Y3IrCu2Al3 (space group P-62m) by HSE06 (remark: doubtful: it includes the strain energy of another functional's geometry) → formation enthalpy -0.66 eV atom⁻¹
ZrTiNb2N2 (space group Pm) by HSE06 → calculated bandgap 0.00 eV
Pd (space group Fm-3m) by PBEsol → electronic density of states near the Fermi level (within about 0.2 eV) 2.217 states/eV per atom, mean Fermi speed 2.952 10⁵ m/s, Hill-averaged shear modulus GH 53.68 GPa, polycrystalline Young's modulus (Hill) 148.1 GPa, C11 246.4 GPa, C12 183.9 GPa [experimental value: shear modulus 44.1 GPa (polycrystal, 293 K), Young's modulus 121 GPa (fcc, 293 K, dynamic), C11 234.1 GPa (0 K, adiabatic), C12 173 GPa (single crystal, 298 K)]
HfNi2Si2 (space group I4/mmm) by MS-PBEl → mean atomic volume 13.3 Å3/atom
TiS2 (space group P21/c) by PBEsol → lowest ω_opt(Γ) (< 0 if imaginary) 84.26 1/cm
BaMn2Bi2 (space group I4/mmm), at 1 GPa by HISS → calculated bandgap 0.78 eV
BaInGe (space group Pnma) by HSE06 → calculated bandgap 0.00 eV
In6N3PAs2 (space group P31m), at 2 GPa by r2SCAN (remark: without LO-TO splitting) → highest phonon wavenumber at q = 0 (without LO–TO splitting) 509 1/cm
BeCd3SeTe3 (space group Cm) by PBEsol → CBM effective mass 0.11 m_e
Cu3Au-type Pt3In by MACE-MPA-0 (machine-learned potential) → lowest ω_opt(Γ) (< 0 if imaginary) 87.94 1/cm
ZrCuSn (space group P-6m2) by HISS → electronic density of states near the Fermi level (within about 0.2 eV) 0.335 states/eV per atom
ScMn2Si2 (space group I4/mmm), at the lattice parameters of ErMn2Si2 by MACE-MPA-0 (machine-learned potential) (remark: without LO-TO splitting) → highest phonon wavenumber at q = 0 (without LO–TO splitting) 357 1/cm